{"compound": "CoPt3", "space_group": "P4/nmm", "method": "PET-OMat-S (machine-learned potential)", "C44 [GPa]": 73.16, "Poisson's ratio (Hill)": 0.366, "speed of sound (longitudinal, polycrystalline) [km s⁻¹]": 4.087, "polycrystalline transverse sound velocity [km s⁻¹]": 1.878, "elastic Debye temperature θD [K]": 258.3}
{"compound": "NiCuZn₂Se₄", "space_group": "I4̄2m, No. 121", "method": "PET-OMat-S (machine-learned potential)", "C44 [GPa]": 21.24, "Poisson's ratio (Hill)": 0.376, "speed of sound (longitudinal, polycrystalline) [km s⁻¹]": 3.880, "polycrystalline transverse sound velocity [km s⁻¹]": 1.730, "elastic Debye temperature θD [K]": 208.0}
{"compound": "FrK₂Cu₃Sb₂", "space_group": "R3̄m, No. 166", "method": "PET-MAD-S 1.6 (machine-learned potential)", "C44 [GPa]": 16.09, "Poisson's ratio (Hill)": 0.293, "speed of sound (longitudinal, polycrystalline) [km s⁻¹]": 2.699, "polycrystalline transverse sound velocity [km s⁻¹]": 1.460, "elastic Debye temperature θD [K]": 154.8}
{"compound": "Ti9Hg3CN2", "space_group": "P-3m1", "method": "MACE-MPA-0 (machine-learned potential)", "C44 [GPa]": 64.78, "Poisson's ratio (Hill)": 0.267, "speed of sound (longitudinal, polycrystalline) [km s⁻¹]": 5.091, "polycrystalline transverse sound velocity [km s⁻¹]": 2.869, "elastic Debye temperature θD [K]": 389.0}